At the r2SCAN on HSE06 geometries level, Ca on Y's site next to Si on Y's site in cubic Y2O3 (Ia-3) (charge -1, spin 1/2, on the Y site with 6 O at a mean 2.28 Å and the Y site with 6 O at a mean 2.28 Å, about C1 symmetry, nucleus: O with 1 Si at 1.66 Å and 3 Y at 2.52 to 2.68 Å, 2.66 Å from the atom with the most spin) (remark: this charge is never the stable one) shows a C_Q(¹⁷O) of -3.82 MHz and a local spin population from Voronoi analysis of 0.048 electrons.

At the harmonic transition-state theory on rev-vdW-DF2 level, the reaction MoCp(CO)2(NO)* → MoCp(CO)(NO)* + CO* on Mo(110) precovered with 6.8 O per nm² (1.75 nm² cell) (remark: this method missed its lab check on clean surfaces' barriers; the barrier may be too high, as the path starts above the reactants' lowest state; may be too fast, as any rise to the separated fragments isn't counted) shows a log10 of the reactive sticking coefficient at 300 °C, neglecting site blocking by the layer of 0.0.

According to r2SCAN+rVV10, fluorinated anatase TiO₂(101) (F_term = 5.2 nm⁻², F_br = 5.2 nm⁻²) after exchanging 0.9 O nm⁻² for 2 F each (1.16 nm² cell) (remark: a rebuilt layer, which a real surface needn't reach) has a vacuum-referenced VBM of the slab's upper half of -9.35 eV and a conduction band minimum of the slab's upper half relative to vacuum of -6.51 eV.

According to RPBE//rev-vdW-DF2, the surface reaction SiClI(a) → SiCl(a) + I(a) on the Si termination of HfSi(210) (unit cell axes b < c < a) has an activation energy from the adsorbed reactant of 0.13 eV.

At the r2SCAN+rVV10 level, a single In adatom on Zr(0001) (remark: this method missed its lab check on barriers; the slab's magnetism may be an artefact) shows an E_a for hopping along the fast-diffusion direction of 0.110 eV.

At the DD-r2SCAN level, a Ga-for-In substitution complexed with an In vacancy defect (GaIn–VIn) in bixbyite indium sesquioxide (Ia3̄, #206) (on the In site with 6 O neighbours at a mean 2.19 Å and the In site with 6 O neighbours at a mean 2.19 Å, net spin 3 μB at charge +2 and 2 μB at charge +1) (remark: the same atoms are lower as another defect; such values missed their lab check) shows a photon energy of vertical emission on electron capture at charge +2, if radiative of 1.24 eV and a vertical photoionisation energy for electron release from charge state +1 of 3.49 eV.

At the r2SCAN+rVV10 on r2SCAN geometries level, the recoil ejection of HfCl3 from the surface of initially clean amorphous HfO₂ in which O is replaced by 2 Cl, 7.5 per square nanometre (kick along the outward normal to the group HfCl3 as a whole, which has 3 Hf-Cl bonds to the surface and whose Hf lies 1.39 Å below the highest atom, 1.19 nm² cell at 0 K) (remark: not checked against measurements; a learned potential made the glass) shows an energy required to fully detach neutral HfCl₃ without re-optimisation of either fragment of 6.80 eV.

According to r2SCAN on HSE06 geometries, a Mo-for-Al substitution (MoAl) in alpha-aluminium oxide (R3̄c, #167) (charge 0, spin 3/2, about C3 symmetry, nucleus: Mo with 6 O at 2.03 to 2.08 Å, part of the defect and with the most spin) (remark: not checked against measurements) has a ⁹⁵Mo nuclear quadrupole coupling constant of -0.66 MHz.

According to PBEsol, a random distribution of Cu on the Zr sublattice of zirconium mononitride (Fm3̄m, #225) (2.9 per 100 lattice sites, or 6% of the Zr sites) has a typical nearest-neighbour Cu–Cu separation of 4.42 Å, a typical distance d(Cu–Zr) to the closest Zr atom of 2.81 Å, a typical distance d(Cu–N) to the closest N atom of 2.05 Å, a typical nearest-neighbour Zr–Zr separation of 3.17 Å, a typical distance d(Zr–N) to the closest N atom of 2.25 Å and a typical nearest-neighbour N–N separation of 3.15 Å.

At the HSE06 level, a Sc-for-Si substitution complexed with interstitial C (Sc_Si–Cᵢ) in 4H-silicon carbide (4H polytype, charge 0, spin 1/2, on the quasi-cubic site of Si, about Cs symmetry, nucleus: Si with 4 C at 1.75 to 1.86 Å, 2.82 Å from the atom with the most spin) (remark: the isotropic part lacks core polarization) shows a ²⁹Si principal hyperfine coupling constant (smallest in magnitude) of -70.5 MHz, a median-magnitude eigenvalue of A(²⁹Si) of -71.3 MHz and a ²⁹Si HF tensor principal value A_ii (largest in magnitude) of -109 MHz.

According to r²SCAN, the Ge–C complex, with Ge substituting for Si and C sitting off-center in the Ni vacancy, in nickel monosilicide (Pnma, #62) (MnP type structure, 96-site supercell, 4.18 Å apart, on lattice sites 3.48 Å apart, sharing no host neighbours, C beside 4 Si and 1 Ni) has a V_rel(pair) − ΣV_rel(isolated defects) of 0.0 Å³, a greatest distance moved by a host atom of 0.60 Å, a net Bader charge of germanium of 0.26 e, a shortest germanium-nickel distance of 2.33 Å, an off-center displacement of Ge of 0.07 Å and a net Bader charge of carbon of -2.54 e.

At the r2SCAN+rVV10 level, Ru_4 cluster on α-cristobalite SiO₂(101) functionalized with Cl at 4.9 per nm² (unreacted with the surface) (remark: this method missed its lab check; may include a change of the surface itself; rests on an intact structure that is metastable against reacting with the surface; the flat form may be barely stable, or a saddle; the flat form isn't level) shows an energy of the heaped or upright form relative to the flat-lying form of -0.49 eV.

According to PBEsol, tetragonal (P42/nmc) Hf₀.₂₅Zr₀.₇₅O₂:La with La at a cation-site fraction of 6.25% and compensating V_O at an O-site fraction of 1.56% (stress-free, one quasi-random Zr23Hf7La2O63 cell) (remark: the same calculation in r2SCAN+rVV10 missed its lab check) has an orientationally averaged static dielectric constant, clamped cell of 66.9, a smallest principal static relative permittivity, strain-clamped of 22.6, a second-largest principal static permittivity at constant strain of 61.2 and a highest principal static k value at fixed strain of 116.7.

At the DD-PBE0 on HSE06 geometries level, a substitutional Au atom complexed with Cr in an interstitial position (Au_Si–Crᵢ) in silicon-I (charge -1, spin 2, about Cs symmetry, nucleus: Cr with 9 Si at 2.48 to 2.80 Å and 1 Au at 2.59 Å, part of the defect and with the most spin) (remark: transition-metal guests' couplings missed their lab check; sensitive to the k-mesh; rough, as it's sensitive to the k-mesh; the orbital term is left out, and may be large) shows a ⁵³Cr isotropic hyperfine parameter a of 7.15 MHz and a ⁵³Cr dipolar hyperfine coupling A_dip (A∥ = A_iso + 2A_dip) of -1.22 MHz.

According to HSE06 on r2SCAN geometries, a Ga atom (neighbours O at 1.80, 1.86, 1.86 and 1.87 Å; nearest metal Ga at 3.11 Å; 2.56 Å from the defect) at an O vacancy (charge +2; the missing O was bonded to 1 In and 2 Ga; nearest metals Ga at 2.6 Å, In at 2.6 Å, Ga at 2.8 Å, Ga at 3.0 Å and Ga at 3.2 Å) in amorphous indium gallium zinc oxide with an atomic ratio of In:Ga:Zn = 1:4:1 (remark: such values missed their lab check; a learned potential made the glass) has a ⁷¹Ga C_Q of -12.7 MHz and an electric-field-gradient (EFG) asymmetry η of 0.28.

According to r2SCAN molecular dynamics, the recoil ejection of SiHO from the surface of 2×1-reconstructed Si₀.₅Ge₀.₅(100) with one H on each dimer atom, modified by adding O at 1.6 per nm² (kick along the outward normal to the group SiHO as a whole with ligands that it shared with its neighbours, which has 2 Si-Ge and 1 O-Si bonds to the surface and whose Si lies 1.36 Å below the highest atom, 1.22 nm² cell at 0 K, one trajectory after a recoil of 10.34 eV) has a SiHO kinetic energy perpendicular to the surface at 93.61 fs of 1.35 eV and a SiHO kinetic energy perpendicular to the surface at 115.81 fs of 1.11 eV.

At the G0W0@ωB97X-D3(BJ)//ωB97X-D3(BJ) level, gaseous Ni(CO)3(thf) (name: tricarbonyl(tetrahydrofuran)nickel) (remark: not checked against measurements) shows an ionization energy of occupied level 1, counted from the highest, degenerate levels grouped of 7.5 eV, an ionization energy of occupied level 2, counted from the highest, degenerate levels grouped of 8.3 eV, an ionization energy of occupied level 3, counted from the highest, degenerate levels grouped of 11.0 eV, an ionization energy of occupied level 4, counted from the highest, degenerate levels grouped of 12.6 eV, an ionization energy of occupied level 5, counted from the highest, degenerate levels grouped of 12.7 eV and an ionization energy of occupied level 6, counted from the highest, degenerate levels grouped of 13.1 eV.

According to rev-vdW-DF2, Si-terminated NbSi₂(101̄2) with one Nb atom 1.2 Å below the surface replaced by Ta has a Ta–Nb nearest-neighbour distance of 3.18 Å.

At the r²SCAN level, an extra S atom in amorphous Ru50Ta50 (in one cell, at the highest saddle of the easiest endless path, with nearby atoms Ru 2.25, Ta 2.30, Ta 2.35, Ta 2.37, Ru 2.38, Ta 2.71 Å away) (remark: a learned potential made the glass; no mode is imaginary here, as the unstable one also moves the host) shows a ν_min of the three S modes (host fixed) of 181 cm^-1, a S vibrational frequency (host atoms fixed, middle of three modes) of 399 cm^-1 and a highest of the three S vibrational frequencies with host atoms fixed of 455 cm^-1.

According to r²SCAN, a Ga atom (bonded to 4 O; 3.38 Å from the defect) at an O vacancy holding one H (charge +1; as H on metal; the missing O was bonded to 3 Ga; nearest metals Ga at 1.7 Å, Ga at 2.1 Å, Ga at 2.3 Å, Ga at 3.3 Å and Ga at 3.3 Å) in Ga₂O₃ with an amorphous structure (remark: such values missed their lab check; a learned potential made the glass) has a ⁷¹Ga C_Q of -11.8 MHz and an electric-field-gradient (EFG) asymmetry η of 0.71.

According to HSE06 on r2SCAN geometries, Zn2SnO4 (P4122) with Si on 6.25% of the Zn sites (1.5×10²¹ cm⁻³) (periodic array of neutral dopants, site beside 4 O, at the undoped r2SCAN lattice, site symmetry 2, no spin-orbit coupling) (remark: not checked against measurements; another form is close in energy, and other methods may prefer it) has a number of free electrons per dopant atom of 2.

According to PBEsol ΔSCF on r2SCAN+rVV10 geometries, a surface Ru atom (bonded to O and 9 Ru, and to Mo of the adsorbate; 1.1 Å below the adsorbate-free surface's top heavy atom) beside intact adsorbed Mo(C6H6)2 on Ru(0001), with a quarter layer of O in hcp hollows (2×2) (coverage 0.99 per nm²) (remark: its lab check passed, but had no case like this; partly dissociated, with a bond stretched by over 18%; at best metastable, as a reacted form is lower; a bond of the surface opens) has a Ru 3d5/2 core-level binding energy relative to E_F (calibrated against one experimental peak) of 280.00 eV and a ΔE_B(Ru 3d5/2) relative to the substrate line of 0.01 eV.

At the PBEsol ΔSCF on r2SCAN geometries level, an Al-for-La substitution complexed with an Y-for-La substitution (AlLa–YLa) in hexagonal lanthanum(III) oxide (charge 0, atom: O with 1 Al at 1.79 Å, 2 La at 2.49 to 2.51 Å and 1 Y at 2.60 Å, 1.8 Å from the defect) (remark: such values missed their lab check) shows an O 1s binding energy shift with respect to the corresponding site in the pristine bulk of 0.36 eV and a ΔE_B(O 1s) relative to the perfect-crystal O site average of 0.49 eV.

According to HSE06 on r2SCAN geometries, an O atom (bonded to 2 In and 2 Zn; 2.87 Å from the defect) at an O vacancy (charge +2; the missing O was bonded to 2 In and 2 Zn; nearest metals In at 2.1 Å, Zn at 2.2 Å, In at 2.6 Å, Zn at 2.8 Å and In at 3.4 Å) in amorphous indium gallium zinc oxide with an atomic ratio of In:Ga:Zn = 5:1:3 (remark: such values missed their lab check; a learned potential made the glass; the sign means little, as η is near 1) has a NQCC C_Q for ¹⁷O of 2.51 MHz.

According to HSE06 ΔSCF on r2SCAN+rVV10 geometries, a Si atom (bonded to 3 H and Si; 2.1 Å above the adsorbate-free surface's top heavy atom) of intact adsorbed Si2H6 on beta-Si₃N₄ (0001) (clean surface) (coverage 0.67 per nm²) (remark: its lab check passed, but had no case like this; the surface is metastable, as it has a lower form; at best metastable, as a reacted form is lower) has a BE(Si 2p3/2) relative to E_vac of the surface prior to adsorption (single-line experimental calibration) of 106.82 eV and a ΔE_B(Si 2p3/2) relative to the substrate line of 0.01 eV.

At the r²SCAN level, a Te-for-As substitution complexed with H in an interstitial position (Te_As–Hᵢ) in ZB gallium(III) arsenide (charge 0) shows a net atomic charge from Bader analysis for one Ga atom 0.8 Å from the center of the defect of 0.74 e, a mean Bader charge on 3 As atoms at 2.5 Å from the defect centre of -0.67 e, a mean Bader charge on 3 Ga atoms at 3.9 Å from the defect centre of 0.70 e, a mean Bader charge on 3 Ga atoms at 4.2 Å from the defect centre of 0.65 e, a mean Bader charge on 3 As atoms at 4.6 Å from the defect centre of -0.65 e and a net atomic charge from Bader analysis for one As atom 4.8 Å from the center of the defect of -0.66 e.

According to PBEsol on rescaled r2SCAN geometries, an unsupported 1.82-nm-thick nanosheet with (001) faces, made of hafnium disilicide (Cmcm, #63) (10 atomic layers, 300 K, current along [100]) (remark: not checked against measurements) has a ballistic Landauer conductance per width of 6.47 G₀/nm, a specific ballistic conductance G_b/A of 0.277 ×10¹⁵ S/m², a (G_bal/A)/(G_bal/A)_bulk of 0.740 and a fraction of bulk conductivity at the same constant scattering time of 0.498.

At the r²SCAN level, in-plane Si diffusion in the Σ5 (310)/[001] symmetric tilt GB of BCC W (remark: this method missed its lab check) shows a substitutional Si energy relative to the most stable Si site there of 0.07 eV and an E(Si interstitial or interstitialcy) − E(most stable Si state there) of 0.00 eV.

According to r2SCAN+rVV10, a wurtzite-phase Al₀.₆₇Sc₀.₃₃N (0001) layer between two grounded Ti-terminated TiN (111) contacts (8 cation planes thick, ordered alloy with zigzag chains of the rarer cation, rock-salt TiN strained to fit the film, abrupt single-domain model, polarized from bottom to top, with one N vacancy in the layer of cation plane 6 from the bottom, one per 55 Å², neutral cell, planes counted from the interface that the polarization points away from) (remark: not checked against measurements; the electrode is strained by up to 5.6%) has an out-of-plane polar cation–anion displacement in cation layer 1 of 0.60 Å, an out-of-plane polar cation–anion displacement in cation layer 2 of 0.49 Å, an out-of-plane polar cation–anion displacement in cation layer 3 of 0.49 Å, an out-of-plane polar cation–anion displacement in cation layer 4 of 0.50 Å, an out-of-plane polar cation–anion displacement in cation layer 5 of 0.49 Å and an out-of-plane polar cation–anion displacement in cation layer 6 of 0.55 Å.

At the HSE06 level, Sb on In's site in zinc-blende InP (F-43m) (net spin 1 μB at charge +1 and 0 μB at charge 0) (remark: such barriers missed their lab check, and real ones can be far lower) shows a classical e⁻ capture barrier (CCD curve crossing, q_initial = +1) of 0.00 eV, a ΔE_b for e⁻ capture (Marcus), initial charge state +1 of 0.00 eV, an E_b,p (classical, CC diagram, q = 0 before capture) of 1.57 eV and a hole capture barrier from Marcus theory (initial charge state 0) of 1.24 eV.

According to r2SCAN+rVV10, zb-Zn₀.₆₇Mg₀.₃₃O with 8.33% of the cations replaced by Na and 4.17% of the O sites left vacant for charge compensation (stress-free, one quasi-random Zn28Mg16Na4O46 cell) (remark: not checked against measurements) has an a lattice parameter of 4.585 Å.

According to PBEsol at r2SCAN's lattice, a B-for-Mg substitution complexed with a Sc-for-Mg substitution (BMg–ScMg) in rock salt magnesia (charge +1, Cs symmetry) has a mean B–O distance (defect B to 3 O neighbours) of 1.530 Å.